Simulation summary

formula  symmetry  functional  remark  formation energy [eV per atom]
RbSe4I  #216  MACE-MPA-0 (machine-learned potential)  -  0.0
HgGa5  #187  r²SCAN  -  0.2
SnSi7C8  #156  RPBE  doubtful: it includes the strain energy of another functional's geometry  -0.1
Al3PAs2  #119  GGA-PBEsol  -  -0.5